Formula; Space group; Case; Method; Remark; Result; experiment
Na₂Cu₂TeO₆; C2/m; -; PBE0; -; "theoretical Eg^dir 4.593 eV; highest spin magnetic moment among all atomic sites 0.736 Bohr magnetons"; -
RuPtIr4Si6; I-42m; -; LDA; -; "density 11.07 g/cm³; average nearest-neighbour interatomic distance 2.445 Å; avg. NN distance at the Ir site (8 neighbors) 2.490 Å"; -
A15 Ta₃Sn; -; under biaxial strain of +1.2% in the (001) plane; PBE; -; theoretical band gap 0.00 eV; unstrained Ta3Sn (A15, Pm-3n): band gap = 0 eV (a metal, no gap)
Pb₂HfTiO₆; P4mm; -; MACE-MPA-0 (machine-learned potential); -; average volume per atom 14.0 Å³ per atom; -
Ge5SiN8; R-3m; +2.25% biaxial strain in the (11-20) plane; LDA; -; theoretical Eg^dir 1.530 eV; -
La3Sn; Pm-3m; -; r²SCAN; -; formation energy per atom -0.56 eV/atom; -
InGa4N3Sb2; Cm; -; SevenNet-0 (machine-learned potential); without LO-TO splitting; maximum zone-center phonon frequency (no LO-TO splitting) 393 cm-1; -
Co2AgCu; P-6m2; -; EAM (force field); -; lowest zone-center optical phonon frequency (negative if imaginary) 67.27 cm-1; -